tetragonal In<sub>5</sub>GaTe<sub>8</sub> (No. 82), at 1 GPa by DFT (PBEsol) => mean atomic volume 30 Å³/atom
MgIr2Sn2 (P-3m1) by DFT (PBEsol) => formation energy from the elements -0.3 eV atom⁻¹
monoclinic CsNaZnS<sub>2</sub> (No. 15) by DFT (PBEsol) => formation energy from the elements -1.0 eV atom⁻¹
cubic LiCu<sub>3</sub>ZrTe<sub>4</sub> (No. 215) by PET-OMat-S (machine-learned potential) => formation energy from the elements -0.5 eV atom⁻¹
trigonal CsGeO<sub>6</sub>Cl (No. 149) by HSE06 hybrid DFT => calculated minimum direct energy gap 4.397 eV
HRhS2 (Pmn21), +0.8% biaxial strain in the (010) plane by r2SCAN+rVV10 => strain energy E<sub>s</sub> 1.100 meV per atom, average in-plane stress (tensile positive) 1.445 GPa
monoclinic Ba<sub>2</sub>SrWSe<sub>6</sub> (No. 12) by HSE06 hybrid DFT => calculated band gap 0.6 eV
tetragonal TiNb<sub>2</sub>Sn (No. 131) by HISS => calculated band gap 0.0 eV
NbCoCu4 (F-43m) by HSE06 hybrid DFT (remark: doubtful: a missing or small moment may come from starting with too little spin, or none; without LO-TO splitting) => highest phonon wavenumber at q = 0 (without LO–TO splitting) 400 cm^-1
tetragonal Hf<sub>7</sub>Si (No. 139) by r2SCAN meta-GGA => formation energy from the elements 0.0 eV atom⁻¹
rhombohedral BaSrTl<sub>2</sub>I<sub>6</sub> (No. 146), +4.5% uniaxial strain along [0001] by SCAN => mean atomic volume 50 Å³/atom
monoclinic K<sub>2</sub>Cu<sub>2</sub>CrTe<sub>4</sub> (No. 12) by PET-OMat-S (machine-learned potential) => lowest zone-center optical phonon frequency (negative if imaginary) 37.90 cm^-1
tetragonal VIr<sub>3</sub>Ga<sub>2</sub> (No. 123), at 5 GPa by SevenNet-l3i5 (machine-learned potential) => arithmetic mean of the Voigt and Reuss shear moduli 46.34 GPa, Young's modulus (Voigt–Reuss–Hill average) 131.1 GPa, C<sub>11</sub> 342.2 GPa, C<sub>12</sub> 194.7 GPa, C<sub>13</sub> 227.2 GPa, C<sub>33</sub> 326.2 GPa
NiCoGe (P63/mmc) by SevenNet-l3i5 (machine-learned potential) => mean atomic volume 12 Å³/atom
triclinic Li<sub>2</sub>HgSiSSe<sub>3</sub> (No. 1), P1 order with 50% unlike pairs by PET-OMat-S (machine-learned potential) => arithmetic mean of the Voigt and Reuss shear moduli 14.98 GPa, Young's modulus (Voigt–Reuss–Hill average) 39.02 GPa, maximum zone-centre vibrational frequency of the computational cell 519.0 cm^-1, ΔE relative to the Cm ordered structure (67% unlike pairs) 6.768 meV per atom, Poisson's ratio ν<sub>H</sub> in the Hill approximation 0.303, v<sub>L</sub> (polycrystal) 3.455 km/s
orthorhombic Pt<sub>5</sub>Al<sub>3</sub> (No. 55) by DFT (PBEsol) => density of states N(E) averaged over approximately E<sub>F</sub> ± 0.4 eV 0.287 states/eV per atom, arithmetic mean of the Voigt and Reuss shear moduli 74.70 GPa, Young's modulus (Voigt–Reuss–Hill average) 201.7 GPa, Poisson's ratio ν<sub>H</sub> in the Hill approximation 0.350, v<sub>L</sub> (polycrystal) 4.609 km/s, speed of sound (shear waves, polycrystal) 2.214 km/s